According to rev-vdW-DF2, rhombohedral Co₂SSe₂ [R3̄m] has an electronic density of states near the Fermi level (within about 0.2 eV) of 0.727 states/eV per atom.
According to rev-vdW-DF2, monoclinic PtSe₄Ta [P2/m] (at 1 GPa) has an electronic density of states near the Fermi level (within about 0.2 eV) of 0.556 states/eV per atom.
According to HISS, CoPt3Ni4 [Imm2] (+1% biaxial strain in the (100) plane) (remark: doubtful: the cells may be in different spin or electronic states, so their differences needn't come from the stated change) has an electronic density of states near the Fermi level (within about 0.2 eV) of 0.254 states/eV per atom, a DOS spin polarization near EF of -33.65 % and a maximum site-projected spin moment of 2.403 μB.
At the TM level, hexagonal CoGaU [P6̄2m] (+0.8% biaxial strain in the (0001) plane) shows an electronic density of states near the Fermi level (within about 0.2 eV) of 1.089 states/eV per atom, a DOS spin polarization near EF of 33.80 % and a maximum site-projected spin moment of 1.553 μB.
According to LAK, tetragonal AlCu₃Ir₄ [I4/mmm] has an electronic density of states near the Fermi level (within about 0.2 eV) of 1.251 states/eV per atom.
At the WC level, hexagonal CrS (chromium monosulfide) [P6₃/mmc] (remark: not the ground state) shows an electronic density of states near the Fermi level (within about 0.2 eV) of 0.730 states/eV per atom, a mean magnitude of the group velocity on the Fermi surface of 3.155 10⁵ m/s, a DOS spin polarization near EF of -1.74 % and a maximum site-projected spin moment of 2.163 μB. Experimentally, CrS (C2/c) has an ordered moment of 3.4 μB (for Cr, 77 K).
At the DFT (PBEsol) level, Sr2Cr2O5 [Pmmm] (spins alternating (001) planes) (remark: doubtful) shows an electronic density of states near the Fermi level (within about 0.2 eV) of 0.484 states/eV per atom, a DOS spin polarization near EF of -36.82 % and a maximum site-projected spin moment of 2.030 μB.
At the DFT (LDA) level, body-centered cubic molybdenum (-0.75% biaxial strain in the (111) plane) shows an electronic density of states near the Fermi level (within about 0.2 eV) of 0.629 states/eV per atom and a mean magnitude of the group velocity on the Fermi surface of 7.902 10⁵ m/s.
At the DFT (r2SCAN) level, orthorhombic Fe₂Pd₆V [Fmmm] (-1% uniaxial strain along [001]) (remark: doubtful) shows an electronic density of states near the Fermi level (within about 0.2 eV) of 0.658 states/eV per atom, a DOS spin polarization near EF of -51.21 %, a maximum site-projected spin moment of 3.371 μB, an energy difference ΔE with respect to the unstrained lattice of 0.568 meV per atom and a uniaxial tensile stress (negative in compression) of -1.077 GPa.
According to DFT (PBEsol), cubic ZnS (zinc(II) sulfide) [Pm3̄m] has an electronic density of states near the Fermi level (within about 0.2 eV) of 0.599 states/eV per atom and a mean magnitude of the group velocity on the Fermi surface of 6.223 10⁵ m/s.
According to SG4, rhombohedral Co₃PdSc₄ [R3̄m] has an electronic density of states near the Fermi level (within about 0.2 eV) of 0.667 states/eV per atom.
According to DFT (r2SCAN), tetragonal As₂NiSrW [I4̄m2] has an electronic density of states near the Fermi level (within about 0.2 eV) of 0.716 states/eV per atom, an isotropic shear modulus μ (Hill approximation) of 24.64 GPa, an E_Hill of 67.06 GPa, an elastic tensor component C11 of 119.7 GPa, an elastic tensor component C12 of 71.84 GPa and an elastic tensor component C13 of 61.81 GPa.